We ran r²SCAN on Mg<sub>3</sub>HfNi<sub>8</sub>Ga<sub>4</sub> in Pmmm and found that its net magnetization is 0.00 μB/atom. We ran r²SCAN on TaNbN2 in P-6m2 and found that its r.m.s. velocity on the Fermi surface is 3.63 10⁵ m/s, its a-axis plasma frequency is 1.18 eV, its plasma frequency for light polarized along b is 1.18 eV and its c-axis plasma frequency is 0.89 eV. When Zr<sub>3</sub>BeAlC<sub>4</sub> in R3m is calculated with r2SCAN+rVV10, from the optical spectrum, the ω<sub>p</sub>,intra is 4.01 eV. When BaHg<sub>5</sub>(21-31) surface in P6/mmm is calculated with GGA-PBEsol (remark: perhaps lowered by a distortion), the surface formation energy is 0.45 J/m2. We ran GW (G₀W₀@r2SCAN) on MgAlSiP3 in Cc and found that its theoretical band gap is 2.33 eV. When silicon disulfide in P-4m2 is calculated with HSE06, the theoretical smallest direct band-gap energy E<sub>g</sub>,dir is 3.07 eV. We ran HSE06 on Tl<sub>2</sub>MgNiAl<sub>10</sub>F<sub>36</sub> in P-1 and found that its theoretical band gap is 6.54 eV. We ran GGA-PBEsol on MgPt<sub>2</sub>Be<sub>2</sub> in P4<sub>2</sub>/mnm and found that its formation energy is -0.76 eV/atom. When CuMgTiO<sub>4</sub> in Imma is calculated with r2SCAN+U, the K<sub>0</sub> is 161 GPa. When In<sub>3</sub>S<sub>2</sub> in C2/m (temperature: 900, bands: hse06, doping: 19) is calculated with Boltzmann transport at a constant relaxation time (r2SCAN's bands fitted to HSE06's, with spin-orbit coupling), the thermoelectric power from the band structure alone for 10¹⁹ electrons/cm³ at 900 K is -410 μV K⁻¹, the electron conductivity effective mass at 900 K and a carrier concentration of 10¹⁹ cm⁻³ is 0.46 m₀, the n-type complexity factor N<sub>v</sub>*K* at 900 K and n = 10¹⁹ cm⁻³ is 2.3, the peak thermoelectric power factor (PF) for electrons at 900 K with a constant relaxation time of 10 fs is 33.8 μW/(cm K²), the (S²σ)_max for electron doping along the highest-PF axis (CRTA, τ = 10 fs, T = 900 K) is 45.4 μW/(cm K²) and the n-type power factor anisotropy at 900 K (best-axis peak over worst-axis value at the same doping) is 1.7. We ran r²SCAN on YIn<sub>5</sub>O<sub>2</sub> in P-3m1 and found that its ρ<sub>calc</sub> is 6.39 g/cm^3, its atomization energy per atom is 4.05 eV/atom and its density of states at the Fermi level is 0.37 per eV per atom. When AuInGa in R-3m is calculated with r²SCAN, the K<sub>0</sub> is 73 GPa. We ran r²SCAN on anti-rutile dititanium nitride and found that its shear modulus is 123 GPa and its elastic modulus is 309 GPa. We ran r2SCAN+rVV10 on TlPbF<sub>3</sub>(101) surface in Pnma and found that its surface formation energy is 0.16 J/m2. We ran r²SCAN on TaW<sub>2</sub>Si<sub>5</sub>(110) surface in P4/mmm and found that its work function φ is 4.30 eV. When ordered In<sub>0.5</sub>Al<sub>0.5</sub>Sb in Pna2<sub>1</sub> is calculated with r2SCAN+rVV10 (remark: without LO-TO splitting), the highest Γ-point phonon frequency is 312 1/cm. When V2Mn5Co2Al3 in I-4m2 is calculated with r²SCAN, the net magnetization is 0.09 μB/atom. When Zr<sub>3</sub>S<sub>2</sub>(10-13) surface in P6<sub>3</sub>/mmc is calculated with r²SCAN, the surface formation energy is 1.75 J/m2. When BaSnP<sub>2</sub> in I-42d (temperature: 600, bands: hse06, carriers: electrons, doping: 19) is calculated with phonons at Γ and the response to a field (r2SCAN+rVV10), the DC dielectric constant specified in the AMSET settings is 17.9 and the effective polar-optical-phonon (POP) energy is 24 meV. We ran HSE06 on Cu<sub>2</sub>GaBS<sub>4</sub> in Pna2<sub>1</sub> and found that its theoretical smallest direct band-gap energy E<sub>g</sub>,dir is 2.66 eV. When Mg<sub>2</sub>NiCuSnSb in R3m is calculated with r2SCAN+rVV10, the formation energy is -0.31 eV/atom. When PbU<sub>2</sub>O<sub>2</sub>(102) surface in I4/mmm is calculated with r²SCAN, the work function φ is 3.28 eV. When potassium iodide in P6<sub>3</sub>/mmc is calculated with r²SCAN, the ρ<sub>calc</sub> is 3.08 g/cm^3, the energy above the convex hull of competing phases is 21 meV per atom and the atomization energy per atom is 2.74 eV/atom. As measured, KI (Fm-3m) has a cohesive energy of 2.7 eV per atom. As measured, KI (cubic, Fm-3m) has a density of 3.12 g/cm³ (298 K). We ran r2SCAN+rVV10 on MgHg3Se4 in P-43m and found that its ρ<sub>calc</sub> is 6.93 g/cm^3, its energy above the convex hull of competing phases is 37 meV per atom and its atomization energy per atom is 2.38 eV/atom.